Computed values

HfS$_2$-supported HfSSe layer (Se-Hf-S bottom to top) in AbC CbA registry, sites lettered from the bottom, anions in capitals, strained to a common lattice by rev-vdW-DF2 (remark: not checked against measurements; sensitive to the choice of valence shells) → stacking energy with respect to AbC AcB 64.00 meV per unit cell, interlayer distance between facing atomic planes 3.565 Å
an antiparallel bilayer of CdI2-type ZnCl2 midway between AbC AcB and AbC BaC stacking, sites lettered from the bottom, anions in capitals by DFT (LDA) (remark: not checked against measurements) → stacking energy with respect to AbC AcB 8.45 meV per unit cell, interlayer distance between facing atomic planes 3.079 Å
a bilayer of PtSSe (S-Pt-Se from the bottom) on ZrS2 midway between AbC AcB and AbC BaC stacking, sites lettered from the bottom, anions in capitals, strained to a common lattice by r2SCAN+rVV10 (remark: not checked against measurements) → stacking energy with respect to AbC AcB 20.36 meV per unit cell, interlayer distance between facing atomic planes 3.097 Å, change in electrostatic potential from the bottom vacuum to the top vacuum 675.8 mV
antiparallel bilayer MgCl$_2$ with eclipsed interfacial anions (AbC CbA stacking), sites lettered from the bottom, anions in capitals by HSE06-D3(BJ) on r2SCAN+rVV10 geometries (remark: not checked against measurements; sensitive to the layer spacing, which this method didn't relax) → stacking energy with respect to AbC AcB 52.72 meV per unit cell
bilayer of BiTeBr (Te-Bi-Br from the bottom) in AbC BaC stacking, sites lettered from the bottom, anions in capitals by rev-vdW-DF2 (remark: not checked against measurements; sensitive to the choice of valence shells) → stacking energy with respect to AbC AcB -4.25 meV per unit cell, interlayer distance between facing atomic planes 3.056 Å
SnS$_2$ monolayer capped by ZrSSe (Se-Zr-S from the bottom), with the cap layer shifted 1/6 of the long in-plane cell diagonal from AbC CbA stacking, sites lettered from the bottom, anions in capitals, strained to a common lattice, AbC AcB is at 1/3 by r2SCAN+rVV10 (remark: not checked against measurements) → stacking energy with respect to AbC AcB 40.26 meV per unit cell, interlayer distance between facing atomic planes 3.464 Å, change in electrostatic potential from the bottom vacuum to the top vacuum 1.3 mV
SnSe$_2$-supported ZrSSe layer (S-Zr-Se bottom to top) in AbC CbA registry, sites lettered from the bottom, anions in capitals, strained to a common lattice by rev-vdW-DF2 (remark: not checked against measurements; sensitive to the choice of valence shells) → stacking energy with respect to AbC AcB 61.54 meV per unit cell, interlayer distance between facing atomic planes 3.577 Å
bilayer of PtSSe (S-Pt-Se from the bottom) with its upper layer shifted 7/12 of the cell's long diagonal from AbC CbA stacking, sites lettered from the bottom, anions in capitals, AbC AcB is at 1/3 by r2SCAN+rVV10 (remark: not checked against measurements) → stacking energy with respect to AbC AcB 6.40 meV per unit cell, interlayer distance between facing atomic planes 3.002 Å, change in electrostatic potential from the bottom vacuum to the top vacuum 1202.9 mV
MgBr$_2$ layer stacked antiparallel on ZrSe$_2$ in the AbC CbA configuration, sites lettered from the bottom, anions in capitals, strained to a common lattice by rev-vdW-DF2 (remark: not checked against measurements; sensitive to the choice of valence shells) → stacking energy with respect to AbC AcB 62.90 meV per unit cell, interlayer distance between facing atomic planes 3.737 Å
antiparallel bilayer of CdI2-type PbBr2 in AbC CbA stacking, sites lettered from the bottom, anions in capitals by r2SCAN+rVV10 (remark: not checked against measurements) → stacking energy with respect to AbC AcB 78.11 meV per unit cell, interlayer distance between facing atomic planes 3.855 Å